[DFT (PBEsol)] Ga2Al3P5 in R3m, (11-20) surface, 3.9 Å film: surface energy = 0.76 J/m2
[r2SCAN+SOC] Zr2TiGe2 in P4/mbm, (101) facet, 11.6 Å film: surface energy = 2.16 J/m2
[DFT-LDA] Mo2RuCu in P4mm, (110) surface, 9.0 Å film (remark: doubtful: it includes the strain energy of another functional's geometry): surface energy = 2.36 J/m2
[MACE-MPA-0 (machine-learned potential)] Au4Ag3Sn2 in C2/m, (100) facet, 13.1 Å film: surface energy = 0.57 J/m2
[r2SCAN meta-GGA] Tl2Cu2HfSe4 in C2/m, (010) facet, 7.7 Å film: surface energy = 0.38 J/m2
[DFT (PBEsol)] Ba4LaO5 in I4, (100) facet, 4.3 Å film: surface energy = 0.59 J/m2
[SG4] Zr4AuAg in P4/mmm, (110) facet, 6.9 Å film (remark: doubtful: it includes the strain energy of another functional's geometry): surface energy = 1.91 J/m2
[r2SCAN meta-GGA] Co8Al in I4/mmm, (100) facet, 11.1 Å film: surface energy = 2.78 J/m2
[optPBE-vdW] NbCuSn in Pnma, (010) facet, 7.8 Å film (remark: doubtful: it includes the strain energy of another functional's geometry): surface energy = 1.61 J/m2
[N12] Ca4S3 in R-3m, (10-11) facet, 3.4 Å film (remark: doubtful: it includes the strain energy of another functional's geometry): surface energy = 0.73 J/m2
[PBEsol+D3(BJ)] MgBeSe2 in P3m1, (11-20) facet, 9.7 Å film (remark: doubtful: it includes the strain energy of another functional's geometry): surface energy = 0.67 J/m2
[r2SCAN+SOC] Ti3MoRh in Cmcm, (001) facet, 8.8 Å film (remark: doubtful: it includes the strain energy of another functional's geometry): surface energy = 2.24 J/m2